Computed values

formula; case; method; remark; quadrupole coupling C_Q of ¹⁷O [MHz]
amorphous form of InGaZnO4; "O atom (bonded to 1 In and 2 Ga; 3.25 Å from the defect) at an O vacancy holding one H (charge -1; as H on metal; the missing O was bonded to 2 In and 1 Zn; nearest metals In at 1.9 Å, Zn at 2.2 Å, In at 2.2 Å, Ga at 3.3 Å and Ga at 3.6 Å)"; LAK on r²SCAN geometries; "such values missed their lab check; a learned potential made the glass; it may ionize in a larger cell; metals trap two of the electrons, and in HSE06 such forms are almost never as stable as charge +1; includes a lasting rearrangement of the glass"; 4.56